Simulation summary

hydroxylated α-cristobalite SiO2(101) (single silanols, 4.9 OH/nm²), band of the bend of OH bonded to Si (mixed with the Si-O stretch of OH bonded to Si; motion of the slab's own bonds; the lower in wavenumber of 2 such; one mode per cell) at the reacting site after the step O-HfBr3* + H2O → O-HfBr2(OH)* + HBr (earlier: HfBr4 binds at O-H and loses Br as HBr), 1.6 nm² cell by PBEsol (remark: not checked against measurements; the product may have lower forms; rough, from few k-points) -> infrared intensity (per cell, summed over both in-plane directions) 150 km/mol